r2SCAN+rVV10//rev-vdW-DF2 gives the dmpd (2,4-dimethylpentadienyl) H-loss step Ru(dmpd)2* → Ru(CH3C(CH)CHC(CH2)CH3)(dmpd)* + H* on Ru(10-15) precovered with 5.9 CO per nm² (1.69 nm² cell, dmpd: 2,4-dimethylpentadienyl) (remark: the same calculation in rev-vdW-DF2 missed its lab check on clean surfaces' barriers; it binds differently on the clean surface; the top lies below the separated reactants or products) a transition-state destabilization relative to the clean surface, both energies referenced to the gas (positive = less stable) of 1.14 eV.
rev-vdW-DF2 gives H transfer to the surface, Mo((CH3)3CN)2(N(CH3)2)2* → Mo((CH3)3CN)2(CH3NCH2)(N(CH3)2)* + H*, on the (110) surface of molybdenum carrying 9.1 preadsorbed CO per nm² (surface cell area 1.75 nm²) (remark: this method missed its lab check on clean surfaces' barriers; it binds differently on the clean surface) a transition-state destabilization relative to the clean surface, both energies referenced to the gas (positive = less stable) of 3.51 eV.
RPBE//rev-vdW-DF2 predicts that the reaction Rh(MeCp)(chd)* → Rh(cyclo[CH2CHCHCHCHCH])(MeCp)* + H* on Rh(211) precovered with 7.3 CO per nm² (1.78 nm² cell, chd: 1,3-cyclohexadiene) (remark: the barrier may be too low, as DFT didn't follow the whole path; the clean surface's value is doubtful) has a transition-state destabilization relative to the clean surface, both energies referenced to the gas (positive = less stable) of 1.99 eV.
RPBE//rev-vdW-DF2 gives the reaction Ir(EtCp)(chd)* → Ir(EtCp)* + chd* on Ir(211) precovered with 5.5 H per nm² (1.82 nm² cell, chd: 1,3-cyclohexadiene) (remark: DFT didn't follow the whole path; the saddle is mainly another motion than the bond's breaking; the clean surface's value is doubtful) a transition-state destabilization relative to the clean surface, both energies referenced to the gas (positive = less stable) of 2.49 eV.